First-principles data

BaPdF4 (I4/mcm) by an NMR calculation (GIPAW in r²SCAN-L) => ¹⁹F shielding tensor span 549 ppm
BaKrF8 (P422), element: F by an NMR calculation (GIPAW in r²SCAN-L) => ¹⁹F shielding tensor span 1603 ppm